First-principles data

Crystal	System	Method	Remark	Initial-state Zn 1s binding-energy shift (relative to its element's mean in the defect-free film) [eV]	Initial-state Zn 1s binding-energy shift (relative to the same atom without the defect) [eV]
glassy InGaZnO4	Zn atom (neighbours O at 1.87, 1.89 and 1.91 Å; nearest metal Ga at 2.98 Å; 2.7 Å from the defect) at an O vacancy (charge +2; the missing O was bonded to 1 In, 2 Ga and 1 Zn; nearest metals Ga at 2.2 Å, Ga at 2.2 Å, In at 2.3 Å, Zn at 2.7 Å and In at 3.3 Å)	r2SCAN meta-GGA	not checked against measurements; a learned potential made the glass; without the cell's charged background, about 0.2 eV higher per unit of positive charge; with the core hole its sign may differ	0.76	0.75